Calculated properties

Calculations on a Ni/β-Ga2O3(-201) Schottky contact with r²SCAN with HSE06 band edges (remark: this method failed its lab check) yield an electron barrier of 0.89 eV and a hole barrier of 3.30 eV. Measurements on Ni on Ga2O3 (β) find a Schottky barrier for electrons of 1.3 eV (Si-doped layer, ideality factor 1.07, J-V).
With r²SCAN, we obtain for Ba6AgAu2P (R3) a plasma frequency of 0.98 eV, a rms Fermi velocity of 1.90 ×10⁵ m/s, a resistivity times mean free path of 103 ×10⁻¹⁶ Ω m², a lowest plasma frequency of 0.87 eV, a highest plasma frequency of 1.18 eV and a resistivity times mean free path along best axis of 73.5 ×10⁻¹⁶ Ω m².
Calculations on Ba2YBiO6 (R-3) (T = 300 K) with r²SCAN yield a lattice thermal conductivity of 1.4 W/(m K), an isotopically pure lattice thermal conductivity of 1.4 W/(m K), a lattice thermal conductivity in 100 nm grains of 1.4 W/(m K), a lattice thermal diffusivity of 0.64 mm²/s and a heat capacity weighted anharmonic linewidth percent of frequency of 4.3.
Calculations on p-type carriers in BaSrOTe (P4/nmm) with HSE06+SOC yield a Seebeck coefficient at 600 K (doping 1e+18 per cm³) of 655 μV/K, a Seebeck coefficient at 600 K (doping 1e+19 per cm³) of 458 μV/K, a Seebeck coefficient at 600 K (doping 1e+20 per cm³) of 265 μV/K and a Seebeck coefficient at 600 K (doping 1e+21 per cm³) of 108 μV/K.
Calculations on Mn2PdPt3 (Pmc21) with r²SCAN+SOC yield a magnetic anisotropy constant of 1.42 MJ/m³ and a magnetic anisotropy energy of 0.40 meV per magnetic atom.
With r²SCAN, we obtain for WFe3Al2 (P4/mmm) a slowest magnon speed of 69 km/s.
Calculations on free carriers (electrons) in AlVO4 (aluminum orthovanadate) (P-1) with r²SCAN+SOC (remark: The electrons are so heavy that they may hop rather than move in bands, which the calculation assumes) yield a highest power factor over relaxation time (300 K) of 3.5 ×10¹⁰ W/(m K² s), a highest power factor over relaxation time (600 K) of 3.9 ×10¹⁰ W/(m K² s) and a highest power factor over relaxation time (900 K) of 3.8 ×10¹⁰ W/(m K² s).
With r²SCAN+SOC, we obtain for Ca2Ni16In (R3m) a magnetic anisotropy constant of 0.80 MJ/m³, a magnetic anisotropy energy of 0.075 meV per magnetic atom, a magnetic anisotropy field of 5.0 T, a magnetic hardness parameter of 2.51 and a bound on the energy product of 32 kJ/m³.